Calculated properties

TaNiB3 in Cmcm | DFT-r2SCAN | field gradient Vzz (Ta) 8.95 ×10²¹ V/m² | field gradient's asymmetry (Ta) 0.89 | quadrupole coupling size (Ta) 686 MHz | highest NQR line (Ta) 135 MHz | field gradient Vzz (Ni) -4.91 ×10²¹ V/m² | field gradient's asymmetry (Ni) 0.36